With DFT (PBE), we obtain for TiSeTe (P-6m2, no. 187) ((0001) plane strained biaxially by +3%) a D(E) averaged from about 0.2 eV below to about 0.2 eV above EF of 0.564 states/eV per atom.